Simulation summary

r²SCAN+rVV10 gives wurtzite GaN doped with 16.7% Sb on the cation sites (stress-free, one quasi-random Ga40Sb8N48 cell, single domain) (remark: this method missed its lab check; the gap is narrow, which makes responses unsure) a piezoelectric modulus d33 of 0.8 pm/V, a piezoelectric modulus d31 of -0.3 pm/V, a piezoelectric modulus d15 of -3.8 pm/V and an effective piezoelectric coefficient d33,f of a clamped film along c of 0.61 pm/V.
DFT-PBEsol predicts that Hf0.5Zr0.5O2:Pb (Pca2₁, 3.12% cation-site substitution, 1.56% of O sites vacant for charge balance) (stress-free, one quasi-random Zr16Hf15PbO63 cell, single domain, axis 1 the long one and 3 along the polarization as counted from fluorite) (remark: not checked against measurements) has a piezoelectric modulus d33 of -2.1 pm/V, a piezoelectric modulus d31 of -2.5 pm/V, a piezoelectric modulus d32 of -3.0 pm/V, a piezoelectric modulus d15 of -2.9 pm/V, a piezoelectric modulus d24 of 8.6 pm/V and an effective piezoelectric coefficient d33,f of a clamped film along c of -3.86 pm/V.
hybrid DFT (HSE06) predicts that HfO2:Nd (Pca2₁, 12.5% cation-site substitution, 3.12% of O sites vacant for charge balance) (stress-free, one quasi-random Hf28Nd4O62 cell, single domain, axis 1 the long one and 3 along the polarization as counted from fluorite) (remark: not checked against measurements; the polar phase is strongly distorted) has a piezoelectric modulus d33 of -0.5 pm/V, a piezoelectric modulus d31 of -1.4 pm/V, a piezoelectric modulus d32 of -1.1 pm/V, a piezoelectric modulus d15 of 1.9 pm/V, a piezoelectric modulus d24 of 8.0 pm/V and an effective piezoelectric coefficient d33,f of a clamped film along c of -1.10 pm/V.
DFT-PBEsol predicts that HfO2:Er (Pca2₁, 12.5% cation-site substitution, 3.12% of O sites vacant for charge balance) (stress-free, one quasi-random Hf28Er4O62 cell, single domain, axis 1 the long one and 3 along the polarization as counted from fluorite) (remark: not checked against measurements) has a piezoelectric modulus d33 of -1.0 pm/V, a piezoelectric modulus d31 of 3.1 pm/V, a piezoelectric modulus d32 of -3.5 pm/V, a piezoelectric modulus d15 of 5.4 pm/V, a piezoelectric modulus d24 of 9.5 pm/V and an effective piezoelectric coefficient d33,f of a clamped film along c of -1.30 pm/V.
DFT-PBEsol predicts that wurtzite-phase Al0.75Sc0.25N in which arsenic occupies 8.33% of the anion positions (stress-free, one quasi-random Al36Sc12N44As4 cell, single domain) (remark: the same calculation in r2SCAN+rVV10 missed its lab check) has a piezoelectric modulus d33 of 16.4 pm/V, a piezoelectric modulus d31 of -5.6 pm/V, a piezoelectric modulus d15 of -2.6 pm/V and an effective piezoelectric coefficient d33,f of a clamped film along c of 10.92 pm/V.
DFT (LDA) predicts that wurtzite AlN doped with 16.7% In on the cation sites (stress-free, one quasi-random Al40In8N48 cell, single domain) (remark: the same calculation in r2SCAN+rVV10 missed its lab check) has a piezoelectric modulus d33 of 5.7 pm/V, a piezoelectric modulus d31 of -2.6 pm/V, a piezoelectric modulus d15 of -4.0 pm/V and an effective piezoelectric coefficient d33,f of a clamped film along c of 4.10 pm/V.
DFT (LDA) gives wurtzite-structure AlN containing 4.17 at.% beryllium and 4.17 at.% hafnium relative to total cations (stress-free, one quasi-random Al44Be2Hf2N48 cell, single domain) (remark: the same calculation in r2SCAN+rVV10 missed its lab check) a piezoelectric modulus d33 of 7.3 pm/V, a piezoelectric modulus d31 of -2.9 pm/V, a piezoelectric modulus d15 of -3.0 pm/V and an effective piezoelectric coefficient d33,f of a clamped film along c of 5.26 pm/V.
DFT (LDA) gives Hf0.5Zr0.5O2:Er (Pca2₁, 6.25% cation-site substitution, 1.56% of O sites vacant for charge balance) (stress-free, one quasi-random Hf15Zr15Er2O63 cell, single domain, axis 1 the long one and 3 along the polarization as counted from fluorite) (remark: not checked against measurements) a piezoelectric modulus d33 of -3.0 pm/V, a piezoelectric modulus d31 of -0.1 pm/V, a piezoelectric modulus d32 of -2.6 pm/V, a piezoelectric modulus d15 of -1.2 pm/V, a piezoelectric modulus d24 of 8.5 pm/V and an effective piezoelectric coefficient d33,f of a clamped film along c of -3.96 pm/V.
r²SCAN+rVV10 predicts that wurtzite ZnO with Se on 2.08% of the anion sites (stress-free, Zn48O47Se cell, single domain) (remark: this method missed its lab check) has a piezoelectric modulus d33 of 12.5 pm/V, a piezoelectric modulus d31 of -6.2 pm/V, a piezoelectric modulus d15 of -14.3 pm/V and an effective piezoelectric coefficient d33,f of a clamped film along c of 6.01 pm/V.
hybrid DFT (HSE06) predicts that wurtzite GaN doped with 8.33% Er on the cation sites (stress-free, one quasi-random Ga44Er4N48 cell, single domain) (remark: the same calculation in r2SCAN+rVV10 missed its lab check) has a piezoelectric modulus d33 of 4.5 pm/V, a piezoelectric modulus d31 of -2.1 pm/V, a piezoelectric modulus d15 of -3.2 pm/V and an effective piezoelectric coefficient d33,f of a clamped film along c of 3.15 pm/V.
hybrid DFT (HSE06) gives Lu- and Ta-codoped o-ZrO2 (Pca2₁), Lu at 12.5% and Ta at 12.5% of the cation sublattice (stress-free, one quasi-random Zr24Lu4Ta4O64 cell, single domain, axis 1 the long one and 3 along the polarization as counted from fluorite) (remark: not checked against measurements) a piezoelectric modulus d33 of -1.9 pm/V, a piezoelectric modulus d31 of -6.7 pm/V, a piezoelectric modulus d32 of -2.1 pm/V, a piezoelectric modulus d15 of -5.1 pm/V, a piezoelectric modulus d24 of 7.4 pm/V and an effective piezoelectric coefficient d33,f of a clamped film along c of -4.06 pm/V.
r²SCAN+rVV10 predicts that defective WZ GaN ([V_cation] = 2.08% of cation sites, [V_N] = 2.08% of N sites, mutually compensating) (stress-free, Ga47N47 cell, single domain) (remark: not checked against measurements) has a piezoelectric modulus d33 of 2.9 pm/V, a piezoelectric modulus d31 of -1.6 pm/V, a piezoelectric modulus d15 of -3.6 pm/V and an effective piezoelectric coefficient d33,f of a clamped film along c of 2.09 pm/V.